First-principles data

a mean-field microkinetic model on r2SCAN+rVV10//rev-vdW-DF2 (worse than guessing on published processes) run on thermal ALD of Ir on Ir(111) from Ir(cod)Cp, then CH3OH, doses: 10 Pa for 2 s then 100 Pa for 10 s, with 5 s purges, cod: 1,5-cyclooctadiene (remark: this model missed its lab check; the model has no sink for the precursor's carbon, so any that stays limits growth; no growth of Ir, with solid C favoured; that may be false, as this functional puts deposition too far uphill; not yet steady) finished: net Ir growth per cycle at 300 °C = 0.00 atoms/nm²